Calculations on CuTa2S4 (space group No. 156) with r2SCAN+D4 yield a D_calc of 7.42 g/cm³, an energy above the convex hull of competing phases of 31 meV/atom and a DOS at the Fermi level of 0.31 per eV per atom.

Calculations on KTlGeTe5 (space group No. 140) with r2SCAN+rVV10 yield a D_calc of 6.00 g/cm³, an energy above the convex hull of competing phases of -4 meV/atom and a cohesive energy (E_coh) of 2.87 eV/atom.

Calculations on CsPt (space group No. 194) with r²SCAN yield a D_calc of 7.34 g/cm³, an energy above the convex hull of competing phases of 123 meV/atom and a DOS at the Fermi level of 0.59 per eV per atom.

With r²SCAN, we obtain for Sc3CoGa3 (space group No. 12) a D_calc of 5.24 g/cm³, an energy above the convex hull of competing phases of 28 meV/atom, a cohesive energy (E_coh) of 4.20 eV/atom and a DOS at the Fermi level of 0.50 per eV per atom.

With r2SCAN+rVV10, we obtain for Li2ZnGe3 (space group P3m1) a D_calc of 4.89 g/cm³, an energy above the convex hull of competing phases of 30 meV/atom, a cohesive energy (E_coh) of 3.07 eV/atom and a DOS at the Fermi level of 0.16 per eV per atom.

With r²SCAN, we obtain for Ba2Ti11O24 (space group P1) a D_calc of 4.37 g/cm³, an energy above the convex hull of competing phases of 29 meV/atom and a cohesive energy (E_coh) of 6.68 eV/atom.

Calculations on CaRh2B2 (space group I4/mmm) with r²SCAN yield a D_calc of 6.07 g/cm³, a cohesive energy (E_coh) of 5.70 eV/atom and a DOS at the Fermi level of 0.087 per eV per atom.

Calculations on AgPb4 (space group No. 68) with r²SCAN yield a D_calc of 10.68 g/cm³, an energy above the convex hull of competing phases of 52 meV/atom, a cohesive energy (E_coh) of 2.78 eV/atom and a DOS at the Fermi level of 0.49 per eV per atom.

Calculations on wurtzite BeSe with r2SCAN+rVV10 yield a D_calc of 4.25 g/cm³, an energy above the convex hull of competing phases of 8 meV/atom and a cohesive energy (E_coh) of 4.23 eV/atom. When BeSe (F-43m) is measured, the cohesive energy is 725 kJ/mol, or 3.76 eV per atom (heats of formation). When BeSe (sphalerite, F-43m) is measured, the density is 4.315 g/cm³.

With r²SCAN, we obtain for Sr3MgGe2O8 (space group No. 15) a D_calc of 4.91 g/cm³, an energy above the convex hull of competing phases of 1 meV/atom and a cohesive energy (E_coh) of 5.39 eV/atom.

Calculations on TiMoN2 (space group P63/mmc) with r²SCAN yield a D_calc of 7.27 g/cm³, an energy above the convex hull of competing phases of 125 meV/atom, a cohesive energy (E_coh) of 6.09 eV/atom and a DOS at the Fermi level of 0.43 per eV per atom.

With r²SCAN, we obtain for Sr3CaIr2O9 (space group No. 14) a D_calc of 6.98 g/cm³, an energy above the convex hull of competing phases of 6 meV/atom, a cohesive energy (E_coh) of 5.34 eV/atom and a DOS at the Fermi level of 0.18 per eV per atom.

Calculations on Sc3BO6 (space group Pnma) with r²SCAN yield a D_calc of 3.71 g/cm³, an energy above the convex hull of competing phases of 35 meV/atom and a cohesive energy (E_coh) of 7.04 eV/atom.

With r²SCAN, we obtain for Ba8Sr2Au3RhO16 (space group No. 25) a D_calc of 7.21 g/cm³, an energy above the convex hull of competing phases of 72 meV/atom and a cohesive energy (E_coh) of 4.81 eV/atom.

Calculations on Pd5InSe2 (space group I4/mmm) with r²SCAN yield a D_calc of 8.81 g/cm³, an energy above the convex hull of competing phases of 19 meV/atom and a DOS at the Fermi level of 0.45 per eV per atom.

Calculations on ordered Bi2Te1.5S1.5 (space group No. 166) with r2SCAN+rVV10 yield a D_calc of 7.20 g/cm³, an energy above the convex hull of competing phases of 15 meV/atom and a cohesive energy (E_coh) of 3.05 eV/atom.

Calculations on Ti7RuV16O32 (space group No. 121) with r2SCAN+U yield a D_calc of 4.72 g/cm³, an energy above the convex hull of competing phases of 84 meV/atom and a DOS at the Fermi level of 0.21 per eV per atom.

With r²SCAN, we obtain for PtAg5 (space group P-62m) a D_calc of 12.04 g/cm³, an energy above the convex hull of competing phases of 21 meV/atom, a cohesive energy (E_coh) of 3.35 eV/atom and a DOS at the Fermi level of 0.27 per eV per atom.

Calculations on PdSn2 (space group I41/acd) with DFT-LDA yield a D_calc of 9.14 g/cm³, an energy above the convex hull of competing phases of -16 meV/atom and a DOS at the Fermi level of 0.36 per eV per atom.

Calculations on C2H2N6 (space group No. 14) with r2SCAN+rVV10 yield a D_calc of 1.62 g/cm³, an energy above the convex hull of competing phases of 387 meV/atom and a cohesive energy (E_coh) of 4.63 eV/atom.

Calculations on Rb16K7SrRh8Cl48 (space group No. 8) with r²SCAN yield a D_calc of 2.70 g/cm³, an energy above the convex hull of competing phases of 28 meV/atom and a cohesive energy (E_coh) of 3.31 eV/atom.

With r²SCAN, we obtain for GdRu2B2 (space group Fddd) a D_calc of 8.78 g/cm³, an energy above the convex hull of competing phases of -52 meV/atom, a cohesive energy (E_coh) of 6.39 eV/atom and a DOS at the Fermi level of 0.31 per eV per atom.

With r²SCAN, we obtain for Mn3Co4Ga (space group No. 166) a D_calc of 8.31 g/cm³, an energy above the convex hull of competing phases of 28 meV/atom, a cohesive energy (E_coh) of 4.11 eV/atom and a DOS at the Fermi level of 0.39 per eV per atom.

With r²SCAN, we obtain for DySb (space group Fm-3m) a D_calc of 7.98 g/cm³ and a DOS at the Fermi level of 0.112 per eV per atom.

Calculations on Ba8Bi15VO48 (space group No. 149) with r²SCAN yield a D_calc of 6.74 g/cm³, an energy above the convex hull of competing phases of 27 meV/atom and a cohesive energy (E_coh) of 4.20 eV/atom.

Calculations on BaPt2Sb2 (space group No. 12) with r²SCAN yield a D_calc of 10.51 g/cm³, an energy above the convex hull of competing phases of -35 meV/atom, a cohesive energy (E_coh) of 4.60 eV/atom and a DOS at the Fermi level of 0.50 per eV per atom.

With r²SCAN, we obtain for LaRh2Sn4 (space group No. 62) a D_calc of 8.93 g/cm³, an energy above the convex hull of competing phases of -10 meV/atom, a cohesive energy (E_coh) of 4.66 eV/atom and a DOS at the Fermi level of 0.31 per eV per atom.

With r²SCAN, we obtain for Ag3P11 (space group No. 8) a D_calc of 3.84 g/cm³, an energy above the convex hull of competing phases of -6 meV/atom and a cohesive energy (E_coh) of 3.33 eV/atom. As measured, it has a density of 3.88 g/cm³ (monoclinic, X-ray density, X-ray diffraction).

With r²SCAN, we obtain for Ta27N (space group No. 139) (spin-unpolarized) a D_calc of 16.46 g/cm³, a cohesive energy (E_coh) of 7.95 eV/atom and a DOS at the Fermi level of 1.066 per eV per atom.

Calculations on KTaO3 (space group No. 221) (spin-unpolarized) with r2SCAN+rVV10 yield a D_calc of 7.05 g/cm³ and a cohesive energy (E_coh) of 6.52 eV/atom. Experiment gives KTaO3 (cubic perovskite, Pm-3m) a density of 7.012 g/cm³.

With r²SCAN, we obtain for Y2CoMnO6 (space group P21/c) a D_calc of 5.92 g/cm³, an energy above the convex hull of competing phases of -8 meV/atom and a cohesive energy (E_coh) of 6.18 eV/atom.

Calculations on layered LiMoO2 (space group R-3m) with GGA-PBEsol yield a D_calc of 6.37 g/cm³ and a DOS at the Fermi level of 0.24 per eV per atom.